First-principles data

| Formula | Space group | System | Functional | Remark | Result |
|---|---|---|---|---|---|
| FE Hf0.5Zr0.5O2(111) (Pca2_1) between (111)-oriented rhodium plates with no voltage across them | - | 6 cation planes thick, ordered alloy, fcc Rh strained to fit the film, abrupt single-domain model, polarization counted from cubic fluorite, polarized from bottom to top, with one O vacancy in the outermost layer at the bottom interface, one per 45 Å², neutral cell | RPBE on r2SCAN+rVV10 geometries | not checked against measurements | uncorrected E_form per vacancy with μ set by O2 at 0 K 2.60 eV |
| aqueous conversion of [Ti(C3H6NO2)(OH)3(H2O)] (distorted octahedral, singlet, ligand bound by 1 amine N and 1 carboxyl O) to [Ti(C3H7NO2)(OH)4] (trigonal bipyramidal, singlet, ligand bound by 1 carboxyl O, protonated at amine N) | - | balanced by liquid water; ligand, in any protonation state: β-alaninate | LC-ωPBE-D3(BJ)/SMD//B3LYP-D4 with no outer waters | not checked against measurements | standard Gibbs energy change (ΔG°, 25 °C) -3.1 kJ mol⁻¹ |
| surface reaction WBr5(ads) + SiI3(ads) → WBr4(ads) + SiBrI3(ads) on Si-terminated tetragonal WSi2(112) | - | - | harmonic transition-state theory on rev-vdW-DF2 | this method missed its lab check on barriers; the surface itself rearranges; an adsorbate has partly split; only an estimate, as no saddle converged | lg(k_rev/s⁻¹) at 300 °C, site-normalised, unit coverages 1.4 |
| shorted capacitor of monoclinic (P21/c) ZrO2 (001) between Ti-ended TiN(111) electrodes | - | 8 cation planes thick, clamped to the polar phase's lattice, twofold axis a along the polar phase's long axis, rock-salt TiN strained to fit the film, abrupt single-domain model | RPBE on r2SCAN+rVV10 geometries | the same calculation in HSE06 missed its lab check | n-type Schottky barrier height Φ_Bn (mean of the two interfaces) 0.38 eV; hole Schottky barrier φ_p (top and bottom interface average) 3.44 eV |
| rupture of the Si–N linkage upon OH⁻ attack on Si(NH2)2F–NHSiH3 (a molecular model of silicon nitride) in aqueous media | - | 1 further explicit water, etchant at 1 mol/L, associative path | ωB97M-V/C-PCM//B3LYP-D4 | this method missed its lab check; in ωB97M-V/SMD it lies below a neighboring minimum, so is no barrier from that side; with so few waters the separated reactants lie too high, so the etchant seems too reactive | Gibbs free energy change from the isolated reactants to the second transition state (hydrogen transfer) at 25 °C 5.1 kJ mol⁻¹; G_rel of the 3rd TS (Si–N bond scission with H transfer, T = 25 °C, zero at isolated reactants) 7.6 kJ mol⁻¹ |
| a-In–Ga–Zn–O with cation ratio In:Ga:Zn = 1:3:6 | - | O atom (neighbours Ga at 1.80 Å (which has 4 O), Ga at 1.85 Å (4 O), Zn at 2.06 Å (4 O); 3.22 Å from the defect) at an O vacancy (charge +2; the missing O was bonded to 2 Ga and 1 Zn; nearest metals Ga at 1.8 Å, Zn at 2.0 Å, Ga at 2.7 Å, Zn at 3.0 Å and Zn at 3.5 Å) | LAK with a full core hole on r2SCAN geometries | such values missed their lab check; a learned potential made the glass; includes a lasting rearrangement of the glass | shift in the O K-edge absorption threshold with respect to the same atom without the defect -0.79 eV; ΔE_centroid (O K-edge XAS, relative to the same atom without the defect) -0.24 eV |
| B-doped rocksalt Ga0.75Sc0.25N with 2.08% of the cation sites substituted | - | σ = 0, single SQS configuration, Ga35Sc12BN48 | r2SCAN+rVV10 | - | ECN(Ga) 5.8; average length of bonds to Ga 2.117 angstrom; ECN(Sc) 5.9; average length of bonds to Sc 2.191 angstrom; ECN(B) 3.0; average length of bonds to B 1.496 angstrom |
| a shorted capacitor of tetragonal (P4mm) PbTiO3 (001) between RuO2-ended SrRuO3(001) electrodes | - | 25 cation planes thick, ending in PbO, cubic perovskite SrRuO3 strained to fit the film, abrupt single-domain model | RPBE on r2SCAN+rVV10 geometries | the same calculation in r2SCAN+rVV10 missed its lab check; carriers spilled into the film in r2SCAN+rVV10, so barriers and fields reflect a pinned band edge, not the interface; includes any change in the interface's bonding | Φ_n(P away from electrode) − Φ_n(P toward electrode) 1.25 eV |
| Σ13 (320) twin boundary in B20 CoSi | - | - | r²SCAN | r2SCAN probably overstates its magnetism | largest interstitial site radius, taken to the nearest atomic centre rather than the atom's surface 2.06 angstrom |
| scandium trialuminide | No. 221 | chromium diffusing by the vacancy mechanism, substitutional on the Al site, paired with V_Al | PBEsol on r2SCAN geometries | the same calculation in r2SCAN missed its lab check | E_a for diffusion at constant c_v 1.33 eV |
| a-In–Ga–Zn–O with cation ratio In:Ga:Zn = 4:2:3 | - | Ga atom (neighbours O at 1.82, 1.87 and 1.94 Å; nearest metal Zn at 2.88 Å; 1.89 Å from the defect) with the most spin in its sphere at an O vacancy (charge +1; the missing O was bonded to 1 In, 1 Ga and 1 Zn; nearest metals Ga at 1.9 Å, Zn at 2.3 Å, In at 2.6 Å, Zn at 3.0 Å and In at 3.5 Å) | HSE06 on r2SCAN geometries | not checked against measurements; a learned potential made the glass; it may ionize in a larger cell; this method's Ga and In couplings were 30 to 70% too small in two measured radicals; the isotropic part lacks core polarization; this form is never the stable one in HSE06 | A_iso(⁶⁹Ga) 2910 MHz; smallest-magnitude principal value of the ⁶⁹Ga hyperfine tensor 2829 MHz; intermediate-magnitude principal value of the ⁶⁹Ga hyperfine tensor 2830 MHz; principal ⁶⁹Ga HFCC (largest in magnitude) 3071 MHz |
| amorphous Al2O3 surface with an OH density of 7.2 nm⁻² | - | reaction [C2H5O]* + Mo(PhEt)2 → [C2H5O]Mo(PhEt)* + PhEt (Mo(PhEt)2 = bis(ethylbenzene)molybdenum) at a full inhibitor layer of ethanol (bound by EtOH + OH* → C2H5O* + H2O; 5.4 per nm²), less one molecule per cell,, in-plane cell area 1.11 nm² | optB88-vdW//r2SCAN+rVV10 | not checked against measurements; from a constrained structure, not a true saddle; one patch of a glass that a learned potential made; the slab has a lower form; the top may be a constrained point on the way into the layer | ΔE‡ relative to the separated reactants 1.81 eV |
| the gas-phase dissociative ionization e⁻ + MoOCl3 → MoOCl2⁺ + Cl + 2 e⁻ | - | - | ωB97M-V//ωB97X-D3(BJ) | not checked against measurements | 0 K thermochemical limit for the reaction 12.56 eV |
| [Mn(C5H7O2)(H2O)4]⁺ dissolved in water | - | octahedral, sextet, ligand bound by 2 carbonyl O; ligand, in any protonation state: acetylacetonate | ωB97M-V/SMD//B3LYP-D4 with no outer waters | - | IAO charge on Mn 1.44 e; intrinsic atomic orbital charge on the acetylacetonate ligand -0.75 e; average IAO charge per water ligand 0.08 e; intrinsic atomic orbital (IAO) charge of the most positive hydrogen 0.432 e; spin density condensed to the manganese atom 4.79 |
| melt-quenched amorphous InGaZnO4 (quench rate 270 K/ps) | - | Ga atom (bonded to 5 O; to 4 O without the defect; 2.56 Å from the defect) at interstitial H (charge -1; as a hydroxyl; nearest metals Ga at 2.5 Å, Ga at 2.6 Å, Zn at 2.6 Å, Ga at 2.8 Å and Zn at 2.9 Å) | HSE06 on r2SCAN geometries | such values missed their lab check; a learned potential made the glass; it may ionize in a larger cell; metals trap two of the electrons, and in HSE06 such forms are almost never as stable as charge +1 | ⁷¹Ga QCC (C_Q) 27.2 MHz |
| gas-phase dissociation AsMe2(NCO) → AsMe2 + NCO | - | - | ωB97M-V//ωB97X-D3(BJ) | not checked against measurements | dissociation energy at 0 K 3.48 eV |
| amorphous indium-gallium oxide (1:1 In:Ga) | - | O atom (bonded to 3 Ga; 2.93 Å from the defect) at an O vacancy (charge +2; the missing O was bonded to 1 In and 2 Ga; nearest metals Ga at 2.3 Å, Ga at 2.3 Å, Ga at 2.6 Å, Ga at 2.8 Å and In at 3.1 Å) | r²SCAN | not checked against measurements; a learned potential made the glass; without the cell's charged background, about 0.2 eV higher per unit of positive charge; with the core hole its sign may differ | ΔE_B(O 1s, initial state) with respect to the pristine-film O average 0.91 eV; defect-induced initial-state shift in the O 1s binding energy of the same atom 0.24 eV |
| CH2NH* on Mo(321) | - | - | RPBE//rev-vdW-DF2 | the same calculation in rev-vdW-DF2 missed its lab check | adsorption energy (negative values indicate binding) -1.85 eV; energy of formation from CH4(g), NH3(g) and H2(g) 0.61 eV |
| bare Ru(0001) | - | reaction [C4H10O3P]H* + MoO2Cl2 → [C4H10O3P]MoOCl2(OH)* at a full inhibitor layer of butylphosphonic acid (bound by BuPO3H2 → PC4H10O3* + ½ H2; 5.7 per nm²), 1.57 nm² cell | r2SCAN+rVV10 | not checked against measurements; an inhibitor lifts off the surface, over an unknown barrier; an unconfirmed saddle; its electronic state is in doubt; the adsorbed precursor is ionized, so this holds only at about one per cell; the reference layer relaxed to a lower form | transition-state energy relative to the adsorbed state 1.32 eV |
| free-OH-terminated a-SiO2 with 0.7 HCl/nm² adsorbed (rearranged structure) | - | 1.45 nm² slab cell | r2SCAN+rVV10 | a rebuilt layer, which a real surface needn't reach; one patch of a glass that a learned potential made | broken back-bond count per simulation cell 2 |
| perovskite SrTiO3 with 1 Ba for Sr in 4 formula units | - | (111) film at 0% biaxial strain, space group Pm, pseudocubic axes a ≤ b ≤ c, single domain at 0 K and fixed strain | LDA | the same calculation in r2SCAN+rVV10 missed its lab check; for one orientation of the dopants; seems to include a switch that may be irreversible; the cell is polar, so this may be a frozen ferroelectric's response; its symmetry isn't settled; omits the quantum motion that keeps real SrTiO3 non-polar | relative permittivity normal to the film between −1 and +1 MV/cm 304; out-of-plane induced polarization at 1 MV/cm (stiffer sense) 19.44 μC cm⁻²; dielectric energy storage density under 1 MV/cm perpendicular to the film for the stiffer field sign 5.57 J/cm³ |
| gaseous SiHEt2⁺ | - | singlet, cation of: diethylhydridosilicon | ωB97X-D3(BJ) | - | Si(center)–H(ligand) distance 1.473 angstrom; length of the shortest bond between central Si and ligand C 1.801 angstrom; center-to-ligand d_max(Si–C) 1.830 angstrom; angle between two Si–C bonds 123 deg; minimum C-Si-H angle 117 deg; θ_max(C–Si–H) 120 deg |
| isolated Cu adatom on Co(0001) with 25% W in the top layer | - | - | RPBE | the added element's arrangement is assumed | shortest distance to an Co atom at the transition state of the lowest-barrier hop 2.34 angstrom; height above the topmost atom of the clean surface at the saddle point of the lowest-barrier hop 2.03 angstrom; Bader charge at the saddle point for the most favorable hop 0.01 e; unsigned Hirshfeld spin moment of the adatom in the transition state for the easiest hop 0.01 μB |
| a-In–Ga–Zn–O with cation ratio In:Ga:Zn = 1:1:4 | - | O atom (bonded to 2 In and 2 Zn; 3.58 Å from the defect) at interstitial H (charge -1; as a hydroxyl; nearest metals Ga at 2.4 Å, Zn at 2.5 Å, Zn at 2.6 Å, Ga at 2.8 Å and Ga at 3.0 Å) | r²SCAN | not checked against measurements; a learned potential made the glass; it may ionize in a larger cell; metals trap two of the electrons, and in HSE06 such forms are almost never as stable as charge +1; without the cell's charged background, about 0.2 eV higher per unit of positive charge; with the core hole its sign may differ | ΔE_B(O 1s, initial state) with respect to the pristine-film O average 0.02 eV; defect-induced initial-state shift in the O 1s binding energy of the same atom 0.23 eV |
| zinc-blende GeSi | - | bromine on the germanium site (Br_Ge), ordered structure, +1 charge state, defect concentration 1×10²⁰ cm⁻³, electron-phonon scattering neglected | PBEsol (partly with r2SCAN force constants) + T-matrix and Boltzmann transport | the same calculation in r2SCAN missed its lab check on dopants that give free carriers; rough, as its electronic state depends on the k-points; the real, disordered material conducts heat much less well | defect contribution to the mean phonon scattering rate at 0.5 THz 0.091 ns⁻¹; defect contribution to the mean phonon scattering rate at 1 THz 1.8 ns⁻¹; defect contribution to the mean phonon scattering rate at 1.5 THz 29 ns⁻¹; defect contribution to the mean phonon scattering rate at 2 THz 120 ns⁻¹; defect contribution to the mean phonon scattering rate at 3 THz 96 ns⁻¹; defect contribution to the mean phonon scattering rate at 4 THz 110 ns⁻¹ |
| tantalum pentaiodide | No. 62 | - | optB88-vdW//rev-vdW-DF2 | not checked against measurements | harmonic-phonon reaction enthalpy for formation from solid Ta and I2 gas (298 K, 1 bar) -0.839 eV/atom |
| F on S's site in free-standing monolayer 1T-ZrS2 | - | - | HSE | depends on the cell's size; a lower bound, as the guest's own compounds aren't counted; not checked against measurements | defect formation energy in the neutral charge state, Zr-rich limit, F2 gas as the F reservoir -4.60 eV; defect formation energy in the neutral charge state, S-rich limit, F2 gas as the F reservoir -1.96 eV |
| pair of neutral Si and W atoms in vacuum | - | lowest state identified, atoms colliding head-on, vs. initial relative kinetic energy | scalar-relativistic ωB97M-V | not checked against measurements; lacks spin-orbit coupling, which matters here | distance of closest approach r_0 at E = 1 eV 1.763 angstrom; distance of closest approach r_0 at E = 3 eV 1.682 angstrom; distance of closest approach r_0 at E = 10 eV 1.515 angstrom; distance of closest approach r_0 at E = 30 eV 1.299 angstrom; distance of closest approach r_0 at E = 100 eV 1.035 angstrom |
| gas-phase dissociation GeCl3(SMe) → GeCl3 + SMe | - | - | ωB97M-V//ωB97X-D3(BJ) | not checked against measurements | dissociation energy at 0 K 3.02 eV |
| reaction IrF6(g) + 2 NH3(g) → Ir(s) + N2(g) + 6 HF(g) | - | - | r2SCAN+rVV10//rev-vdW-DF2 | this method missed its lab check, putting depositions too far uphill | ΔE_el for the reaction -3.91 eV; Gibbs reaction energy at 200 °C, all gases at 1 bar each -6.82 eV; Gibbs reaction energy at 300 °C, all gases at 1 bar each -7.38 eV; Gibbs reaction energy at 400 °C, all gases at 1 bar each -7.93 eV |
| O vacancy that has trapped two H in amorphous In–Ga–Zn oxide of composition In:Ga:Zn = 2:3:1 | - | n = 8 electron-trap sites, E_F = E_CBM | r²SCAN | a learned potential made the glass; not checked against measurements | proportion of sites with a stable charge of +2 100 % |
| a shorted capacitor of polar (Pca21) Hf0.5Zr0.5O2 (001) between O-ended RuO2(100) electrodes | - | 8 cation planes thick, ordered alloy, rutile RuO2 strained to fit the film, abrupt single-domain model, polarization counted from cubic fluorite, polarized from bottom to top, with one O moved from the film's outermost layer into the electrode at the bottom interface, one per 79 Å², neutral cell, planes counted from the interface that the polarization points away from | r2SCAN+rVV10 | not checked against measurements; the film became distorted at an interface | defect-induced band-edge shift in cation plane 1 (referenced to E_F) -0.11 eV; defect-induced band-edge shift in cation plane 2 (referenced to E_F) -0.21 eV; defect-induced band-edge shift in cation plane 3 (referenced to E_F) -0.43 eV; defect-induced band-edge shift in cation plane 4 (referenced to E_F) -0.38 eV; defect-induced band-edge shift in cation plane 5 (referenced to E_F) -0.32 eV; defect-induced band-edge shift in cation plane 6 (referenced to E_F) -0.23 eV |